Simulation summary

Formula & Case & Theory & Remark & Bond dissociation energy at 0 K [eV] \\
\hline
the gas-phase dissociation Mn(OH)(acac) → Mn(OH) + acac & acac: acetylacetonato & B2GP-PLYP-D3(BJ)//ωB97X-D3(BJ) & not checked against measurements & 4.58 \\
gas-phase dissociation SiI(NMe2)2 → SiI(NMe2) + NMe2 & - & CCSD(T)//ωB97X-D3(BJ) & not checked against measurements & 2.03 \\